Calculated properties

Task: estimate the r2SCAN+rVV10 result for a surface As atom (bonded to 3 In, and to Mo of the adsorbate; 0.4 Å below the adsorbate-free surface's top heavy atom) beside the adsorbed product of the step MoO2Cl2 → MoO2Cl* + Cl* on bare InAs(110) (coverage 0.64 per nm²) (remark: the product may have lower forms).
Answer: shortest bond length As-In 2.70 Å, longest bond length As-In 2.82 Å and bond length As-Mo (to the adsorbate) 2.45 Å